Simulation summary

r2SCAN+rVV10 predicts that L12 CuAu3(100) on top of orthorhombic YCuS2(100) has a minimum distance across the interface d_min of 2.28 Å and an interface dipole of 0.631 eV.
r2SCAN+rVV10 gives cubic RuAl(100) on top of rhombohedral NaLuS2(10-14), fit 2 a minimum distance across the interface d_min of 2.33 Å and an interface dipole of 0.848 eV.
r2SCAN+rVV10 predicts that fcc Rh(100) on top of tetragonal Ba4As2O(001) has a minimum distance across the interface d_min of 2.56 Å and an interface dipole of 2.96 eV.
r2SCAN+rVV10 gives P63/mmc Co(0001) on P-3m1 BaMg2P2(10-11) a minimum distance across the interface d_min of 2.39 Å and an interface dipole of 2.74 eV.
r2SCAN+rVV10 predicts that Pm-3m AuZn(110) on Pna21 ZnSiN2(010) has a minimum distance across the interface d_min of 1.93 Å and an interface dipole of -0.0690 eV.
r2SCAN+rVV10 gives orthorhombic Ni2Ge(100) on top of monoclinic LuNbO4(010) a minimum distance across the interface d_min of 1.88 Å and an interface dipole of 0.846 eV.
r2SCAN+rVV10 predicts that orthorhombic IrGe(101) on top of InSe(0001) [P6_3/mmc] has a minimum distance across the interface d_min of 2.56 Å and an interface dipole of 0.495 eV.
r2SCAN+rVV10 gives cubic TaIr3(110) on top of cubic Dy2O3(110) a minimum distance across the interface d_min of 1.93 Å and an interface dipole of 2.18 eV.
r2SCAN+rVV10 gives Fm-3m Al(111) on P3121 AlPO4(0001) a minimum distance across the interface d_min of 1.81 Å and an interface dipole of -2.30 eV.
r2SCAN+rVV10 gives tetragonal WSi2(001) on top of hexagonal GaS(0001) a minimum distance across the interface d_min of 3.02 Å and an interface dipole of 0.154 eV.
r2SCAN+rVV10 predicts that orthorhombic NiGe(001) on top of rhombohedral CaPdF6(01-12) has a minimum distance across the interface d_min of 1.76 Å and an interface dipole of -1.90 eV.
r2SCAN+rVV10 gives Im-3m Fe(100) on Fm-3m Ba2MgWO6(100) a minimum distance across the interface d_min of 1.91 Å and an interface dipole of -0.486 eV.
r2SCAN+rVV10 gives I41/amd YSi2(001) on F-43m CdTe(110) a minimum distance across the interface d_min of 2.55 Å and an interface dipole of -0.0666 eV.
r2SCAN+rVV10 predicts that hcp Lu(10-10) on top of cubic RbAu(110) has a minimum distance across the interface d_min of 2.72 Å and an interface dipole of 1.20 eV.
r2SCAN+rVV10 predicts that cubic ZrN(100) on top of cubic CsPbF3(100) has a minimum distance across the interface d_min of 2.25 Å and an interface dipole of 0.548 eV.
r2SCAN+rVV10 predicts that η′-Cu6Sn5(001) on top of cubic Si(100) has a minimum distance across the interface d_min of 2.32 Å and an interface dipole of -0.326 eV.
r2SCAN+rVV10 predicts that Fm-3m TiN(100) on P63/mmc MnTe(10-10) has a minimum distance across the interface d_min of 3.11 Å and an interface dipole of -1.59 eV.
r2SCAN+rVV10 gives Pnma TiSi(001) on R-3m Ge4As2Te7(0001) a minimum distance across the interface d_min of 2.71 Å and an interface dipole of -0.376 eV.
r2SCAN+rVV10 predicts that cubic CoSi(110) on top of cubic C(110) has a minimum distance across the interface d_min of 1.87 Å.
r2SCAN+rVV10 gives orthorhombic Y3Ge4(001) on top of orthorhombic Ag2BaSnS4(010) a minimum distance across the interface d_min of 2.57 Å and an interface dipole of -1.86 eV.
r2SCAN+rVV10 gives TiO2(100) [P4_2/mnm] on top of trigonal SiO2(10-11), fit 2 a minimum distance across the interface d_min of 1.65 Å.
r2SCAN+rVV10 gives fcc Pt(111) on top of orthorhombic Ca2Si(001) a minimum distance across the interface d_min of 2.33 Å and an interface dipole of 3.13 eV.
r2SCAN+rVV10 gives hexagonal YGa2(11-20) on top of orthorhombic Na2PtO2(001) a minimum distance across the interface d_min of 2.13 Å and an interface dipole of 1.82 eV.
r2SCAN+rVV10 gives Cmmm Ta5B6(010) on R-3m KPrTe2(10-14) a minimum distance across the interface d_min of 2.43 Å.